At the TASK level, substitutional Zn on an Si site near the amorphous SiO₂/amorphous InGaZnO₄ interface (layer: amorphous SiO₂, distance from interface 2: 2.1 Å, bonded atoms: 4 O) (remark: one site in one model; a metastable level in HSE06; includes a wider rearrangement of the stack; not converged with the cell's size; the same calculation in HSE06 missed its lab check) shows a transition level above valence band of amorphous InGaZnO4 (-1/-2) of 0.58 eV. At the HSE06 level, oxygen vacancy with incorporated nitrogen near the interface between amorphous Al₂O₃ and the amorphous InGaZnO₄ beneath it (at a depth of 6.6 Å in amorphous InGaZnO₄ from interface 2) (remark: one site in one model; a metastable level; the glass itself may hold the carrier; the defect moves or rebonds away from this site; includes a wider rearrangement of the stack; an unsure charge correction; its depth differs with its charge; this method missed its lab check) shows a transition level above valence band of amorphous InGaZnO4 (+3/+2) of 2.27 eV. According to TASK, substitutional Si on an Hf site near the amorphous HfO₂/amorphous InGaZnO₄ interface (at a depth of 2.6 Å in amorphous HfO₂ from interface 1) (remark: one site in one model; includes a wider rearrangement of the stack; involves a charge at which the stack's own anions bond to each other; the same calculation in HSE06 missed its lab check) has a transition level above valence band of amorphous InGaZnO4 (+2/0) of 0.83 eV.